Simulation summary

Calculations on GeRu2O6 (P-31m, no. 162) with GGA-PBEsol yield a density of states within about 0.2 eV of the Fermi level of 0.585 states/eV per atom, a spin polarisation near the Fermi level of 32.01 % and a largest spin moment on one atom of 0.593 μB.
Calculations on Au3Sn6BiSb2 (C2/m, no. 12) (+0.75% uniaxial strain along [001]) with PET-OMat-S (machine-learned potential) yield an energy relative to the unstrained cell of 0.264 meV/atom and a uniaxial stress, positive in tension of 0.427 GPa.
With HSEsol, we obtain for Co2CuAl (Fm-3m, no. 225) (remark: doubtful; without LO-TO splitting) a top optical phonon of 304 cm⁻¹.
Calculations on YAlB (Cmcm) with HSE yield a density of states within about 0.2 eV of the Fermi level of 0.431 states/eV per atom, a shear modulus (Hill average) of 53.21 GPa, a Young's modulus (Hill average) of 131.8 GPa, a Poisson's ratio (Hill average) of 0.239, a longitudinal speed of sound in a polycrystal of 6.222 km/s and a transverse speed of sound in a polycrystal of 3.644 km/s.
With GGA-PBEsol, we obtain for Ta2TiIr (Fm-3m, no. 225) a density of states within about 0.2 eV of the Fermi level of 0.658 states/eV per atom, a mean Fermi velocity of 4.097 10⁵ m/s, a shear modulus (Hill average) of 84.76 GPa, a Young's modulus (Hill average) of 227.2 GPa, an elastic constant C11 of 360.3 GPa and an elastic constant C12 of 175.6 GPa.
With r²SCAN, we obtain for Ta2CuCS2 (P3m1, no. 156) a resistivity at 300 K of 51.9 μΩ cm.
With r²SCAN, we obtain for In5GaAs3PSb2 (P1, no. 1) a mean distance from As to its 4 nearest neighbours of 2.625 Å.
With r²SCAN, we obtain for AgAl3As2Te2 (P-4m2, no. 115) (+0.8% biaxial strain in the (100) plane) an energy relative to the unstrained cell of 1.263 meV/atom and a mean in-plane stress, positive in tension of 0.942 GPa.